First-principles data

Sr3Al2Ge2 in Immm, r2SCAN structure, axes a < b < c | r2SCAN + Boltzmann transport with a constant relaxation time (remark: this method missed its lab check on Hall coefficients for a constant mean free path; so anisotropic that a polycrystal's value can lie far from the mean) | ordinary low-field Hall coefficient R<sub>H</sub> for B ∥ a at 295 K (negative for electrons): 7.74 ×10⁻¹⁰ m³/C | weak-field ordinary Hall coefficient at 295 K with the magnetic field along the b axis: 0.942 ×10⁻¹⁰ m³/C | low-field ordinary Hall coefficient R<sub>H</sub> at 295 K for B ∥ c: 5.76 ×10⁻¹⁰ m³/C | orientationally averaged weak-field ordinary Hall coefficient at 295 K: 4.82 ×10⁻¹⁰ m³/C
L12 Rh<sub>3</sub>Zr in Pm-3m, No. 221 | r2SCAN + Boltzmann transport with electron-phonon scattering (remark: this method missed its lab check on Hall coefficients for a constant mean free path) | low-field Hall coefficient R<sub>0</sub> at T = 295 K: 2.38 ×10⁻¹⁰ m³/C | lattice-scattering-limited Hall mobility at 295 K: 20 cm²/Vs
CaAg2 in Imma, r2SCAN structure, axes a < b < c | PBEsol + Boltzmann transport with a constant mean free path (remark: the same calculation in r2SCAN missed its lab check) | ordinary low-field Hall coefficient R<sub>H</sub> for B ∥ a at 295 K (negative for electrons): -6.80 ×10⁻¹⁰ m³/C | weak-field ordinary Hall coefficient at 295 K with the magnetic field along the b axis: -2.13 ×10⁻¹⁰ m³/C | low-field ordinary Hall coefficient R<sub>H</sub> at 295 K for B ∥ c: -2.82 ×10⁻¹⁰ m³/C | orientationally averaged weak-field ordinary Hall coefficient at 295 K: -3.92 ×10⁻¹⁰ m³/C
IrMg<sub>3</sub> in P6<sub>3</sub>/mmc, No. 194, r2SCAN structure | PBEsol + Boltzmann transport with a constant relaxation time (remark: the same calculation in r2SCAN missed its lab check on Hall coefficients for a constant mean free path) | ordinary low-field Hall coefficient R<sub>H</sub> for B ∥ a at 295 K (negative for electrons): 2.05 ×10⁻¹⁰ m³/C | low-field ordinary Hall coefficient R<sub>H</sub> at 295 K for B ∥ c: 4.11 ×10⁻¹⁰ m³/C | orientationally averaged weak-field ordinary Hall coefficient at 295 K: 2.74 ×10⁻¹⁰ m³/C
SrCuP in P63/mmc, r2SCAN structure | r2SCAN+SOC + Boltzmann transport with a constant relaxation time (remark: the same calculation in r2SCAN missed its lab check on Hall coefficients for a constant mean free path; its Fermi surface is small, so slight doping could change this greatly; it has a gap, or nearly one, in some functional, so may be no metal; the mean Hall coefficient's sign depends on the scattering that is assumed; so anisotropic that a polycrystal's value can lie far from the mean) | ordinary low-field Hall coefficient R<sub>H</sub> for B ∥ a at 295 K (negative for electrons): 283 ×10⁻¹⁰ m³/C | low-field ordinary Hall coefficient R<sub>H</sub> at 295 K for B ∥ c: 556 ×10⁻¹⁰ m³/C | orientationally averaged weak-field ordinary Hall coefficient at 295 K: 374 ×10⁻¹⁰ m³/C
Y3Ir in Pnma, r2SCAN structure, axes c < a < b | r2SCAN + Boltzmann transport with a constant relaxation time (remark: this method missed its lab check on Hall coefficients for a constant mean free path; a component's sign depends on the scattering that is assumed) | ordinary low-field Hall coefficient R<sub>H</sub> for B ∥ a at 295 K (negative for electrons): 17.4 ×10⁻¹⁰ m³/C | weak-field ordinary Hall coefficient at 295 K with the magnetic field along the b axis: -0.335 ×10⁻¹⁰ m³/C | low-field ordinary Hall coefficient R<sub>H</sub> at 295 K for B ∥ c: 13.1 ×10⁻¹⁰ m³/C | orientationally averaged weak-field ordinary Hall coefficient at 295 K: 10.1 ×10⁻¹⁰ m³/C
TlPd<sub>2</sub> in Pnma, No. 62, r2SCAN structure, axes b < a < c | PBEsol + Boltzmann transport with a constant mean free path (remark: the same calculation in r2SCAN missed its lab check; so anisotropic that a polycrystal's value can lie far from the mean) | ordinary low-field Hall coefficient R<sub>H</sub> for B ∥ a at 295 K (negative for electrons): 0.929 ×10⁻¹⁰ m³/C | weak-field ordinary Hall coefficient at 295 K with the magnetic field along the b axis: -2.93 ×10⁻¹⁰ m³/C | low-field ordinary Hall coefficient R<sub>H</sub> at 295 K for B ∥ c: 3.88 ×10⁻¹⁰ m³/C | orientationally averaged weak-field ordinary Hall coefficient at 295 K: 0.627 ×10⁻¹⁰ m³/C
CrBa<sub>3</sub>N<sub>3</sub> in P6<sub>3</sub>/m, No. 176, r2SCAN structure | r2SCAN + Boltzmann transport with a constant mean free path (remark: this method missed its lab check; the structure isn't fully relaxed; a component's sign depends on the scattering that is assumed; so anisotropic that a polycrystal's value can lie far from the mean; numerically unsure, as it hardly conducts in one direction) | ordinary low-field Hall coefficient R<sub>H</sub> for B ∥ a at 295 K (negative for electrons): -4.32 ×10⁻¹⁰ m³/C | low-field ordinary Hall coefficient R<sub>H</sub> at 295 K for B ∥ c: 500 ×10⁻¹⁰ m³/C | orientationally averaged weak-field ordinary Hall coefficient at 295 K: 164 ×10⁻¹⁰ m³/C
RhB in P63/mmc, r2SCAN structure | HSE06 + Boltzmann transport with a constant relaxation time (remark: the same calculation in r2SCAN missed its lab check on Hall coefficients for a constant mean free path; a component's sign depends on the scattering that is assumed) | ordinary low-field Hall coefficient R<sub>H</sub> for B ∥ a at 295 K (negative for electrons): 3.89 ×10⁻¹⁰ m³/C | low-field ordinary Hall coefficient R<sub>H</sub> at 295 K for B ∥ c: 0.663 ×10⁻¹⁰ m³/C | orientationally averaged weak-field ordinary Hall coefficient at 295 K: 2.81 ×10⁻¹⁰ m³/C
Ir<sub>3</sub>Lu<sub>2</sub>Si<sub>5</sub> in Ibam, No. 72, r2SCAN structure, axes c < a < b | HSE06 + Boltzmann transport with a constant relaxation time (remark: the same calculation in r2SCAN missed its lab check on Hall coefficients for a constant mean free path) | ordinary low-field Hall coefficient R<sub>H</sub> for B ∥ a at 295 K (negative for electrons): 9.74 ×10⁻¹⁰ m³/C | weak-field ordinary Hall coefficient at 295 K with the magnetic field along the b axis: -0.725 ×10⁻¹⁰ m³/C | low-field ordinary Hall coefficient R<sub>H</sub> at 295 K for B ∥ c: 8.59 ×10⁻¹⁰ m³/C | orientationally averaged weak-field ordinary Hall coefficient at 295 K: 5.87 ×10⁻¹⁰ m³/C
Au<sub>3</sub>K<sub>2</sub> in Immm, No. 71, r2SCAN structure, axes a < b < c | r2SCAN+SOC + Boltzmann transport with a constant relaxation time (remark: the same calculation in r2SCAN missed its lab check on Hall coefficients for a constant mean free path; a component's sign depends on the scattering that is assumed; so anisotropic that a polycrystal's value can lie far from the mean) | ordinary low-field Hall coefficient R<sub>H</sub> for B ∥ a at 295 K (negative for electrons): -3.58 ×10⁻¹⁰ m³/C | weak-field ordinary Hall coefficient at 295 K with the magnetic field along the b axis: -3.80 ×10⁻¹⁰ m³/C | low-field ordinary Hall coefficient R<sub>H</sub> at 295 K for B ∥ c: 0.215 ×10⁻¹⁰ m³/C | orientationally averaged weak-field ordinary Hall coefficient at 295 K: -2.39 ×10⁻¹⁰ m³/C
Ni<sub>6</sub>MgSi<sub>6</sub> in P6/mmm, No. 191, r2SCAN structure | PBEsol + Boltzmann transport with a constant relaxation time (remark: the same calculation in r2SCAN missed its lab check on Hall coefficients for a constant mean free path; a component's sign depends on the scattering that is assumed; so anisotropic that a polycrystal's value can lie far from the mean) | ordinary low-field Hall coefficient R<sub>H</sub> for B ∥ a at 295 K (negative for electrons): -1.83 ×10⁻¹⁰ m³/C | low-field ordinary Hall coefficient R<sub>H</sub> at 295 K for B ∥ c: 0.390 ×10⁻¹⁰ m³/C | orientationally averaged weak-field ordinary Hall coefficient at 295 K: -1.09 ×10⁻¹⁰ m³/C
YRu3B2 in P6/mmm, r2SCAN structure | r2SCAN + Boltzmann transport with a constant mean free path (remark: this method missed its lab check; the bands' parts of the mean Hall coefficient nearly cancel, so unequal scattering could change even its sign) | ordinary low-field Hall coefficient R<sub>H</sub> for B ∥ a at 295 K (negative for electrons): 0.290 ×10⁻¹⁰ m³/C | low-field ordinary Hall coefficient R<sub>H</sub> at 295 K for B ∥ c: 0.382 ×10⁻¹⁰ m³/C | orientationally averaged weak-field ordinary Hall coefficient at 295 K: 0.321 ×10⁻¹⁰ m³/C
RhLa in Cmcm, No. 63, axes a < c < b | RPBE + Boltzmann transport with electron-phonon scattering (remark: the same calculation in r2SCAN missed its lab check on Hall coefficients for a constant mean free path) | ordinary low-field Hall coefficient R<sub>H</sub> for B ∥ a at 295 K (negative for electrons): -5.24 ×10⁻¹⁰ m³/C | weak-field ordinary Hall coefficient at 295 K with the magnetic field along the b axis: 9.49 ×10⁻¹⁰ m³/C | low-field ordinary Hall coefficient R<sub>H</sub> at 295 K for B ∥ c: -30.0 ×10⁻¹⁰ m³/C | orientationally averaged weak-field ordinary Hall coefficient at 295 K: -8.60 ×10⁻¹⁰ m³/C | μ<sub>Hall</sub> (295 K, e-ph scattering only, from direction-averaged quantities): 29 cm²/Vs
RhSb in Pnma, r2SCAN structure, axes b < a < c | HSE06 + Boltzmann transport with a constant mean free path (remark: the same calculation in r2SCAN missed its lab check; the mean Hall coefficient's sign depends on the scattering that is assumed) | ordinary low-field Hall coefficient R<sub>H</sub> for B ∥ a at 295 K (negative for electrons): 0.970 ×10⁻¹⁰ m³/C | weak-field ordinary Hall coefficient at 295 K with the magnetic field along the b axis: -4.65 ×10⁻¹⁰ m³/C | low-field ordinary Hall coefficient R<sub>H</sub> at 295 K for B ∥ c: 0.265 ×10⁻¹⁰ m³/C | orientationally averaged weak-field ordinary Hall coefficient at 295 K: -1.14 ×10⁻¹⁰ m³/C
BaIrIn4 in Pmma, r2SCAN structure, axes b < c < a | LAK + Boltzmann transport with a constant relaxation time (remark: the same calculation in r2SCAN missed its lab check on Hall coefficients for a constant mean free path) | ordinary low-field Hall coefficient R<sub>H</sub> for B ∥ a at 295 K (negative for electrons): 9.83 ×10⁻¹⁰ m³/C | weak-field ordinary Hall coefficient at 295 K with the magnetic field along the b axis: 15.7 ×10⁻¹⁰ m³/C | low-field ordinary Hall coefficient R<sub>H</sub> at 295 K for B ∥ c: 7.40 ×10⁻¹⁰ m³/C | orientationally averaged weak-field ordinary Hall coefficient at 295 K: 11.0 ×10⁻¹⁰ m³/C